Simulation summary

According to OFR2, BeAg2F4 (I-42m, No. 121) has a threshold energy for strong absorption (10 per micrometer) of 4.451 eV, a 589 nm reflectivity of 7.704 %, a n at 589 nm of 1.768, an extinction coefficient k at 589 nm of 0.009, a n at 193 nm of 1.691 and an extinction coefficient k at 193 nm of 0.633.